Compound, System, Functional, Remark, ΔE‡ relative to the separated reactants [eV], E_a from the adsorbed state [eV], "Shift of the transition-state energy by the inhibitor, inhibited less uninhibited surface, each at its best site [eV]"
bare W(110) slab, "reaction Hf(MeCp)2Me2 → C14H19Hf* + H* (by C-H scission; Hf(MeCp)2Me2 = dimethylbis(methylcyclopentadienyl)hafnium) at a full inhibitor layer of aniline (bound by aniline → C6H6N* + ½ H2; 2.0 per nm²), 1.48 nm² supercell", rev-vdW-DF2//r²SCAN+rVV10, not checked against measurements; an unconfirmed saddle, 0.05, 0.98, 2.11